crystal; case; theory; remark; shortest C–H bond length [Å]; max. C-H bond distance [Å]; interatomic distance between bonded C and N atoms [Å]; interatomic distance between bonded C and Hf atoms [Å]; height above the topmost non-hydrogen atom of the adsorbate-free surface [Å]
α-cristobalite SiO2(101) with 4.9 single silanols per nm²; "C atom (in C7H10HfN; bonded to 2 H, N and Hf) of the adsorbed product of the step O-Hf(C5H5)(NMe2)2* → O-Hf(C5H5)(NMeCH2)* + HNMe2 (earlier: HfCp(NMe2)3 binds at O-H and loses NMe2 as HNMe2), coverage 0.61 per nm²"; r2SCAN+rVV10; the product may have lower forms; 1.09; 1.10; 1.45; 2.18; 2.4